Calculated properties

Task: estimate the vdW-DF3-opt2 result for cesium mercury tin sulfide (Cs2HgSn3S8) [P2_12_12_1, orthorhombic].
Answer: formation energy -0.65 eV/atom